At the r2SCAN meta-GGA level, the lithium technetium silicide Li₂TcSi₃ (space group P6₃/mmc) shows a magnetization M of 0.0 μB per atom.

At the r2SCAN meta-GGA level, the potassium calcium magnesium hydride K₂CaMgH₆ (space group Fm3̄m) shows a magnetization M of 0.0 μB per atom.

At the r2SCAN meta-GGA level, PbLaO2Cl (space group Cmcm) shows a magnetization M of 0.0 μB per atom.

According to r2SCAN meta-GGA, the rubidium niobium oxide RbNbO₃ (space group C2/m) has a magnetization M of 0.0 μB per atom.

At the r2SCAN meta-GGA level, the indium aluminum oxide In₃AlO₆ (space group R3) shows a magnetization M of 0.0 μB per atom.

At the r2SCAN meta-GGA level, L12 LiAl₃ shows a magnetization M of 0.0 μB per atom.

According to r2SCAN meta-GGA, Sc6Ir7Al16 (space group Fm-3m) (remark: the magnetic order is undecided) has a magnetization M of 0.0 μB per atom.

According to r2SCAN meta-GGA, the potassium lithium antimonide K₅Li₅Sb₂ (space group P3m1) has a magnetization M of 0.0 μB per atom.

At the r2SCAN meta-GGA level, BaCoIO₆ (space group P312) shows a magnetization M of 0.0 μB per atom.

At the r2SCAN+D4 level, Ti(SeO₃)₂ (space group P3̄) shows a magnetization M of 0.0 μB per atom.

At the r2SCAN+rVV10 level, Li₂HgGeTe₄ (space group I4̄2m) shows a magnetization M of 0.0 μB per atom.

According to r2SCAN meta-GGA, SbB₅O₈F₂ (space group Cmc2₁) has a magnetization M of 0.0 μB per atom.

At the r2SCAN meta-GGA level, Ba2CaBr6 (space group P-62m) shows a magnetization M of 0.0 μB per atom.

At the r2SCAN meta-GGA level, the zirconium nickel ruthenium phosphide Zr₃Ni₁₆Ru₄P₆ (space group R3m) shows a magnetization M of 0.0 μB per atom.

According to r2SCAN meta-GGA, Zr4TiTc4 (space group I4/mmm) (remark: the magnetic order is undecided) has a magnetization M of 0.0 μB per atom.

At the HSE06 hybrid DFT level, YAlSb2O8 (space group P2/c) shows a magnetization M of 0.0 μB per atom.

According to HSE06 hybrid DFT, K₂NbSbO₆ (space group I4/mmm) has a magnetization M of 0.0 μB per atom.

At the r2SCAN meta-GGA level, MgB₂N₂ (space group R3̄m) shows a magnetization M of 0.0 μB per atom.

At the r2SCAN+rVV10 level, Li2C6I (space group R3m) shows a magnetization M of 0.0 μB per atom.

According to r2SCAN meta-GGA, VO₂F (space group C2/m) has a magnetization M of 0.0 μB per atom.

According to r2SCAN meta-GGA, the lithium silver germanide Li₂AgGe₂ (space group I4₁/amd) has a magnetization M of 0.0 μB per atom.

At the r2SCAN meta-GGA level, MgTiO2 (space group R3m) shows a magnetization M of 0.0 μB per atom.

According to DFT (PBEsol), the rubidium thallium tin fluoride Rb₂TlSn₃F₉ (space group P31m) has a magnetization M of 0.0 μB per atom.

At the DFT (PBE) level, Mg₂Ni₂B₃C₂ (space group I4/mmm) shows a magnetization M of 0.0 μB per atom.